{"formula": "YZnSbO(100) slab", "sg": "P4/nmm", "case": "8.1 Å thick film", "xc": "r²SCAN", "IP [eV]": 3.14}
{"formula": "MnCuO2", "sg": "I4122", "xc": "RPA@r²SCAN", "remark": "doubtful: the cell and its end members may not have kept one structure", "mixing energy relative to CuO and MnO in the P42/mmc structure [meV/atom]": -101.7}
{"formula": "Ta3WMo(010) slab", "sg": "C2/m", "case": "4.5 Å thick film", "xc": "SevenNet-0 (machine-learned potential)", "surface energy γ [J/m^2]": 2.49}
{"formula": "Pt13Ag3", "sg": "P-6m2", "case": "Pt-site Ni (NiPt) (next to 2 Ag and 10 Pt), on 1 of 26 sublattice sites", "xc": "PET-OMat-S (machine-learned potential)", "substitution energy [eV]": 0.03}
{"formula": "GaFe3N4", "sg": "P-43m", "xc": "HSE", "remark": "doubtful: it includes the strain energy of another functional's geometry", "mixing energy relative to GaN and FeN in the F-43m structure [meV/atom]": 185.4}
{"formula": "MnCoPd3Ni3", "sg": "P4mm", "case": "Ni-site Zn (ZnNi) (next to 2 Co, 2 Mn, 6 Ni and 2 Pd), on 1 of 12 sublattice sites", "xc": "MACE-MPA-0 (machine-learned potential)", "substitution energy [eV]": -0.42}
{"formula": "Sr2Zn3Ga5", "sg": "P-4m2", "case": "neutral Ga vacancy (site 4 of 4), 30-atom cell", "xc": "GGA-PBEsol", "electronic DOS in a window of about ±0.4 eV centered on the Fermi energy [states/eV per atom]": 0.358}
{"formula": "GaNbO4", "sg": "C2/m", "xc": "r²SCAN", "formation energy [eV atom⁻¹]": -2.61}